Computed values

amorphous InGaZnO4 quenched at 3 K/ps, O atom (bonded to 2 Ga and 2 Zn; 3.95 Å from the defect) at interstitial H (charge -1; as H on metal; nearest metals Zn at 1.7 Å, Ga at 1.8 Å, Ga at 3.0 Å, Zn at 3.3 Å and Ga at 3.3 Å) | r²SCAN (remark: such values missed their lab check; a learned potential made the glass; usually not the lowest form at this charge; includes a lasting rearrangement of the glass) | oxygen-17 quadrupolar coupling C_Q: 4.48 MHz | quadrupolar asymmetry: 0.48